First-principles data

initially bare Si(100), with buckled dimers (p(2×2)), then modified (added HBr: 6.8 per nm²), recoil ejection of Br from the surface, kick along the outward normal to the Br atom, which has 1 Br-Si bond to the surface and is outermost, 1.18 nm² cell at 0 K / r²SCAN / interatomic distance in the Br–Si bond to the surface before momentum transfer: 2.21 Å / Bader charge on the kicked Br atom before the kick: -0.65 e